Computed values

1. Cr1 Ge2 in No. 139: r2SCAN E_form 0.21 eV atom⁻¹
2. Cu3TaS4(110) on a Gd2O3(110) substrate: r²SCAN+rVV10 with HSE06 band edges (remark: 4f levels left out) valence-band edge of Cu3TaS4 above that of Gd2O3 2.20 eV, conduction-band edge of Cu3TaS4 above that of Gd2O3 -0.347 eV